formula & system & theory & remark & result \\
\hline
bond scission of adsorbed CHC that gives C2* and H* on iridium (111) & - & harmonic transition-state theory on RPBE//rev-vdW-DF2 & - & lg(k$_{fwd}$/s⁻¹) at 200 °C -1.6; lg(k$_{fwd}$/s⁻¹) at 300 °C 1.0; lg(k$_{fwd}$/s⁻¹) at 400 °C 2.9; base-10 logarithm of the per-site reverse rate constant in s⁻¹ at 300 °C and unit coverages 6.6 \\
surface step cyclo[CH(SiI$_{2}$)CHCHCHCH]* → (Cp)* + SiI$_{2}$* on the Ru/Si-terminated CsCl-type RuSi(110) surface & - & harmonic transition-state theory on rev-vdW-DF2 & this method missed its lab check on barriers & lg(k$_{fwd}$/s⁻¹) at 200 °C 4.6; lg(k$_{fwd}$/s⁻¹) at 300 °C 6.3; lg(k$_{fwd}$/s⁻¹) at 400 °C 7.5; base-10 logarithm of the per-site reverse rate constant in s⁻¹ at 300 °C and unit coverages 9.7 \\
the reaction Al(Cp)* → Al* + (Cp)* on Al-terminated γ-TiAl(110) & - & harmonic transition-state theory on RPBE//rev-vdW-DF2 & may include the slab's own magnetism & lg(k$_{fwd}$/s⁻¹) at 200 °C 0.8; lg(k$_{fwd}$/s⁻¹) at 300 °C 2.9; lg(k$_{fwd}$/s⁻¹) at 400 °C 4.4; base-10 logarithm of the per-site reverse rate constant in s⁻¹ at 300 °C and unit coverages 11.3; log10 of the reaction probability per gas-surface collision at 300 °C -1.6 \\
RhCl(PF3)2* → RhCl(PF3)* + PF3* step on Si-terminated RhSi(011), MnP prototype, with b < a < c & - & harmonic transition-state theory on rev-vdW-DF2 & this method missed its lab check on barriers; it probably has a faster way to split & lg(k$_{fwd}$/s⁻¹) at 200 °C 3.8; lg(k$_{fwd}$/s⁻¹) at 300 °C 5.3; lg(k$_{fwd}$/s⁻¹) at 400 °C 6.3; base-10 logarithm of the per-site reverse rate constant in s⁻¹ at 300 °C and unit coverages 6.5; log10 of the reaction probability per gas-surface collision at 300 °C 0.0 \\
CH$_{3}$CHCH$_{2}$* decomposition to CH$_{3}$CHCH* + H* over Mo/N-terminated β-Mo$_{2}$N(001) & - & harmonic transition-state theory on RPBE//rev-vdW-DF2 & - & lg(k$_{fwd}$/s⁻¹) at 200 °C 8.4; lg(k$_{fwd}$/s⁻¹) at 300 °C 9.2; lg(k$_{fwd}$/s⁻¹) at 400 °C 9.8; base-10 logarithm of the per-site reverse rate constant in s⁻¹ at 300 °C and unit coverages 7.5; log10 of the reaction probability per gas-surface collision at 300 °C -7.1 \\
surface reaction CH$_{3}$CH(CH)NC(CH$_{3}$)O(ads) + O(ads) → CH$_{3}$CH(C)NC(CH$_{3}$)O(ads) + OH(ads) on Co(0001) & - & harmonic transition-state theory on rev-vdW-DF2 & this method missed its lab check on barriers & 200 °C forward rate constant per site at unit coverages, log10(k/s⁻¹) 1.3; 300 °C forward rate constant per site at unit coverages, log10(k/s⁻¹) 3.4; 400 °C forward rate constant per site at unit coverages, log10(k/s⁻¹) 4.9; base-10 logarithm of the per-site reverse rate constant in s⁻¹ at 300 °C and unit coverages 4.7 \\
splitting of adsorbed C2 into 2 adsorbed carbon atoms on the (110) surface of tungsten & - & harmonic transition-state theory on rev-vdW-DF2 & this method missed its lab check on barriers & lg(k$_{fwd}$/s⁻¹) at 200 °C -6.3; lg(k$_{fwd}$/s⁻¹) at 300 °C -2.8; lg(k$_{fwd}$/s⁻¹) at 400 °C -0.4; base-10 logarithm of the per-site reverse rate constant in s⁻¹ at 300 °C and unit coverages -1.7 \\
elementary step CH$_{3}$OH* + * → CH$_{3}$* + OH* on Ru(10$\bar{1}$5) & - & harmonic transition-state theory on rev-vdW-DF2 & this method missed its lab check on barriers; a lower path, on which other bonds change too, may exist & lg(k$_{fwd}$/s⁻¹) at 200 °C 1.6; lg(k$_{fwd}$/s⁻¹) at 300 °C 3.5; lg(k$_{fwd}$/s⁻¹) at 400 °C 4.9; base-10 logarithm of the per-site reverse rate constant in s⁻¹ at 300 °C and unit coverages -9.1; log10 of the reaction probability per gas-surface collision at 300 °C -4.1 \\
decomposition step of surface-bound cyclic CH$_{2}$CH$_{2}$CH$_{2}$CH$_{2}$CH$_{2}$CH$_{2}$ to cyclic CH$_{2}$CH$_{2}$CH$_{2}$CH$_{2}$CH$_{2}$CH plus adsorbed H on Rh(211) & - & harmonic transition-state theory on RPBE//rev-vdW-DF2 & the reactant is unbound in this method, so this means little & lg(k$_{fwd}$/s⁻¹) at 200 °C 8.3; lg(k$_{fwd}$/s⁻¹) at 300 °C 9.0; lg(k$_{fwd}$/s⁻¹) at 400 °C 9.6 \\
bond scission of adsorbed CH$_{2}$NH$_{2}$ that gives CHNH$_{2}$* and H* on molybdenum (321) & - & harmonic transition-state theory on optB88-vdW//rev-vdW-DF2 & the same calculation in rev-vdW-DF2 missed its lab check on barriers & lg(k$_{fwd}$/s⁻¹) at 200 °C 4.6; lg(k$_{fwd}$/s⁻¹) at 300 °C 6.0; lg(k$_{fwd}$/s⁻¹) at 400 °C 7.0; base-10 logarithm of the per-site reverse rate constant in s⁻¹ at 300 °C and unit coverages 4.0 \\
conversion of H$_{2}$* + F* to HF* + H* over PtSi(011) with Si termination (b the shortest axis, c the longest) & - & harmonic transition-state theory on RPBE//rev-vdW-DF2 & - & 200 °C forward rate constant per site at unit coverages, log10(k/s⁻¹) -8.6; 300 °C forward rate constant per site at unit coverages, log10(k/s⁻¹) -5.5; 400 °C forward rate constant per site at unit coverages, log10(k/s⁻¹) -3.3; base-10 logarithm of the per-site reverse rate constant in s⁻¹ at 300 °C and unit coverages 5.1 \\
hydrogen transfer from adsorbed CH$_{3}$CH to the N-terminated ε-TaN(10$\bar{1}$1) surface to form adsorbed CH$_{2}$CH & - & harmonic transition-state theory on optB88-vdW//rev-vdW-DF2 & the same calculation in rev-vdW-DF2 missed its lab check on barriers; the barrier may be too low, as DFT didn't follow the whole path & lg(k$_{fwd}$/s⁻¹) at 200 °C 7.6; lg(k$_{fwd}$/s⁻¹) at 300 °C 8.5; lg(k$_{fwd}$/s⁻¹) at 400 °C 9.1; base-10 logarithm of the per-site reverse rate constant in s⁻¹ at 300 °C and unit coverages 2.4 \\
MoOCl$_{4}$* → MoCl$_{4}$* + O* on Si-terminated tetragonal MoSi$_{2}$(112) with 12.1 O/nm² preadsorbed & periodic surface cell of 1.24 square nanometres & harmonic transition-state theory on RPBE//rev-vdW-DF2 & the surface itself rearranges; an adsorbed state may be short-lived; it may split as it lands; the layer has a lower arrangement that the search missed; the barrier may be too high, as the path starts above the reactants' lowest state; may include a further rebuilding of the surface; may be too fast, as any rise to the separated fragments isn't counted & lg(k$_{fwd}$/s⁻¹) at 200 °C -10.1; lg(k$_{fwd}$/s⁻¹) at 300 °C -5.9; lg(k$_{fwd}$/s⁻¹) at 400 °C -2.9 \\
reaction Ti(CH3CH(CH3)OH)(CH3CH(CH3)O)2(NH2)* → Ti(CH3CH(CH3)O)2(NH2)* + CH3CH(CH3)OH* on N/Ti-terminated TiN(100) & - & harmonic transition-state theory on r²SCAN+rVV10//rev-vdW-DF2 & the same calculation in rev-vdW-DF2 missed its lab check on barriers & lg(k$_{fwd}$/s⁻¹) at 200 °C 7.0; lg(k$_{fwd}$/s⁻¹) at 300 °C 8.2; lg(k$_{fwd}$/s⁻¹) at 400 °C 9.0; base-10 logarithm of the per-site reverse rate constant in s⁻¹ at 300 °C and unit coverages 10.2 \\
SiHN(C(CH$_{3}$)(NCH$_{3}$))(CH$_{3}$)* → Me-amd* + SiH* on the Si-terminated CoSi$_{2}$(111) surface & Me-amd: N,N'-dimethylacetamidinate & harmonic transition-state theory on rev-vdW-DF2 & this method missed its lab check on barriers & lg(k$_{fwd}$/s⁻¹) at 200 °C 1.6; lg(k$_{fwd}$/s⁻¹) at 300 °C 3.6; lg(k$_{fwd}$/s⁻¹) at 400 °C 5.0; base-10 logarithm of the per-site reverse rate constant in s⁻¹ at 300 °C and unit coverages 3.6 \\
bond scission of adsorbed CH$_{2}$C(O)CHNCH$_{2}$O that gives CH$_{2}$C(O)CHNCHO* and H* on copper (111) & - & harmonic transition-state theory on r²SCAN+rVV10//rev-vdW-DF2 & the same calculation in rev-vdW-DF2 missed its lab check on barriers & lg(k$_{fwd}$/s⁻¹) at 200 °C 5.1; lg(k$_{fwd}$/s⁻¹) at 300 °C 6.4; lg(k$_{fwd}$/s⁻¹) at 400 °C 7.4; base-10 logarithm of the per-site reverse rate constant in s⁻¹ at 300 °C and unit coverages 3.5 \\
surface step Zn(C$_{2}$H$_{5}$)(acac)* → Zn(C$_{2}$H$_{5}$)* + acac* on the Ni(111) surface & acac: acetylacetonate & harmonic transition-state theory on r²SCAN+rVV10//rev-vdW-DF2 & the same calculation in rev-vdW-DF2 missed its lab check on barriers; no saddle was found on the path & lg(k$_{fwd}$/s⁻¹) at 200 °C 12.8; lg(k$_{fwd}$/s⁻¹) at 300 °C 12.9; lg(k$_{fwd}$/s⁻¹) at 400 °C 13.0; base-10 logarithm of the per-site reverse rate constant in s⁻¹ at 300 °C and unit coverages 11.7; log10 of the reaction probability per gas-surface collision at 300 °C 0.0 \\
the reaction SiI2N(C(CH3)(NCH(CH3)2))(CH(CH3)2)* → SiIN(C(CH3)(NCH(CH3)2))(CH(CH3)2)* + I* on Co/Si-terminated CoSi(100) & - & harmonic transition-state theory on optB88-vdW//rev-vdW-DF2 & the same calculation in rev-vdW-DF2 missed its lab check on barriers; close to its periodic image, so may depend on the cell's size; no saddle, as the path falls straight to the products & lg(k$_{fwd}$/s⁻¹) at 200 °C 11.8; lg(k$_{fwd}$/s⁻¹) at 300 °C 12.0; lg(k$_{fwd}$/s⁻¹) at 400 °C 12.2; base-10 logarithm of the per-site reverse rate constant in s⁻¹ at 300 °C and unit coverages 7.0 \\
the reaction SiClF3* → SiF3* + Cl* on Si-terminated C49-TiSi2(021) (axes a < c < b) & - & harmonic transition-state theory on RPBE//rev-vdW-DF2 & the saddle is mainly another motion than the bond's breaking; the reactant is unbound in this method, so this means little & lg(k$_{fwd}$/s⁻¹) at 200 °C 3.9; lg(k$_{fwd}$/s⁻¹) at 300 °C 5.3; lg(k$_{fwd}$/s⁻¹) at 400 °C 6.3 \\
reaction Rh(PF$_{3}$)$_{2}$* + AlH$_{3}$Cl* → RhH(PF$_{3}$)$_{2}$* + AlH$_{2}$Cl* on the Al/Rh-terminated RhAl(110) surface & - & harmonic transition-state theory on rev-vdW-DF2 & this method missed its lab check on barriers; only an estimate, as no saddle converged & 200 °C forward rate constant per site at unit coverages, log10(k/s⁻¹) -5.8; 300 °C forward rate constant per site at unit coverages, log10(k/s⁻¹) -2.6; 400 °C forward rate constant per site at unit coverages, log10(k/s⁻¹) -0.3; base-10 logarithm of the per-site reverse rate constant in s⁻¹ at 300 °C and unit coverages -5.4 \\
Al(CH$_{3}$CH(CH$_{2}$)CH$_{3}$)3Cl(ad) → Al(CH$_{3}$CH(CH$_{2}$)CH$_{3}$)3(ad) + Cl(ad) on Al$_{3}$Ti(110) (Al-terminated) & - & harmonic transition-state theory on optB88-vdW//rev-vdW-DF2 & the same calculation in rev-vdW-DF2 missed its lab check on barriers; only an estimate, as no saddle converged & lg(k$_{fwd}$/s⁻¹) at 200 °C 7.7; lg(k$_{fwd}$/s⁻¹) at 300 °C 8.6; lg(k$_{fwd}$/s⁻¹) at 400 °C 9.3; base-10 logarithm of the per-site reverse rate constant in s⁻¹ at 300 °C and unit coverages 10.9 \\
the reaction CH3CCHCCH* → CH2CCHCCH* + H* on Al/Co-terminated CoAl(110) & - & harmonic transition-state theory on rev-vdW-DF2 & this method missed its lab check on barriers & lg(k$_{fwd}$/s⁻¹) at 200 °C 5.9; lg(k$_{fwd}$/s⁻¹) at 300 °C 7.0; lg(k$_{fwd}$/s⁻¹) at 400 °C 7.8; base-10 logarithm of the per-site reverse rate constant in s⁻¹ at 300 °C and unit coverages 3.4 \\
CH$_{3}$CHCHN(CH$_{3}$)CH$_{3}$* dissociation into N(CH$_{3}$)$_{2}$* and CH$_{3}$CHCH* on the Ni/Si-terminated NiSi(111) surface & - & harmonic transition-state theory on rev-vdW-DF2 & this method missed its lab check on barriers & lg(k$_{fwd}$/s⁻¹) at 200 °C 5.3; lg(k$_{fwd}$/s⁻¹) at 300 °C 6.9; lg(k$_{fwd}$/s⁻¹) at 400 °C 7.9; base-10 logarithm of the per-site reverse rate constant in s⁻¹ at 300 °C and unit coverages -3.8; log10 of the reaction probability per gas-surface collision at 300 °C 0.0 \\
CH$_{2}$CCHCCH$_{2}$* dissociation into CH$_{2}$CCH* and CH$_{2}$C* on the Al/Sc-terminated Al$_{3}$Sc(111) surface & - & harmonic transition-state theory on RPBE//rev-vdW-DF2 & - & lg(k$_{fwd}$/s⁻¹) at 200 °C 1.8; lg(k$_{fwd}$/s⁻¹) at 300 °C 3.9; lg(k$_{fwd}$/s⁻¹) at 400 °C 5.3; base-10 logarithm of the per-site reverse rate constant in s⁻¹ at 300 °C and unit coverages 4.4 \\
elementary step Hf(NH)I* → HfNI* + H* at the Hf/N-terminated (100) surface of HfN & - & harmonic transition-state theory on RPBE//rev-vdW-DF2 & the program warned about an electronic state; the barrier may be too low, as DFT didn't follow the whole path & lg(k$_{fwd}$/s⁻¹) at 200 °C 2.2; lg(k$_{fwd}$/s⁻¹) at 300 °C 4.1; lg(k$_{fwd}$/s⁻¹) at 400 °C 5.3; base-10 logarithm of the per-site reverse rate constant in s⁻¹ at 300 °C and unit coverages 6.1 \\
the reaction CH2C(CH2)NC(CH3)NC(CH2)CH2* → CH2C(CH)NC(CH3)NC(CH2)CH2* + H* on Ni-terminated δ-Ni2Si(100) (axes b < a < c) & - & harmonic transition-state theory on rev-vdW-DF2 & this method missed its lab check on barriers & lg(k$_{fwd}$/s⁻¹) at 200 °C 5.5; lg(k$_{fwd}$/s⁻¹) at 300 °C 6.8; lg(k$_{fwd}$/s⁻¹) at 400 °C 7.7; base-10 logarithm of the per-site reverse rate constant in s⁻¹ at 300 °C and unit coverages 10.6 \\
Cl atom transfer from adsorbed Al(CH$_{3}$)Cl$_{2}$ to the Al-terminated RuAl(100) surface, leaving Al(CH$_{3}$)Cl* & - & harmonic transition-state theory on rev-vdW-DF2 & this method missed its lab check on barriers & lg(k$_{fwd}$/s⁻¹) at 200 °C 7.6; lg(k$_{fwd}$/s⁻¹) at 300 °C 8.6; lg(k$_{fwd}$/s⁻¹) at 400 °C 9.3; base-10 logarithm of the per-site reverse rate constant in s⁻¹ at 300 °C and unit coverages 11.7; log10 of the reaction probability per gas-surface collision at 300 °C 0.0 \\
surface reaction Si$_{3}$H$_{8}$* + Br* → SiH$_{3}$SiH$_{2}$SiH$_{2}$* + HBr* on the Si-terminated NbSi$_{2}$(10$\bar{1}$2) surface & - & harmonic transition-state theory on optB88-vdW//rev-vdW-DF2 & the same calculation in rev-vdW-DF2 missed its lab check on barriers; only an estimate, as no saddle converged & 200 °C forward rate constant per site at unit coverages, log10(k/s⁻¹) -1.9; 300 °C forward rate constant per site at unit coverages, log10(k/s⁻¹) 0.9; 400 °C forward rate constant per site at unit coverages, log10(k/s⁻¹) 2.9; base-10 logarithm of the per-site reverse rate constant in s⁻¹ at 300 °C and unit coverages 7.2 \\
elementary step Ni(cyclo-CCHCHCHCH)(CH$_{2}$CHCH$_{2}$)* → Ni(CH$_{2}$CHCH$_{2}$)* + cyclo-CCHCHCHCH* on NiAl(110) (Al/Ni-terminated) & - & harmonic transition-state theory on rev-vdW-DF2 & this method missed its lab check on barriers & lg(k$_{fwd}$/s⁻¹) at 200 °C 6.2; lg(k$_{fwd}$/s⁻¹) at 300 °C 7.5; lg(k$_{fwd}$/s⁻¹) at 400 °C 8.4; base-10 logarithm of the per-site reverse rate constant in s⁻¹ at 300 °C and unit coverages 9.4 \\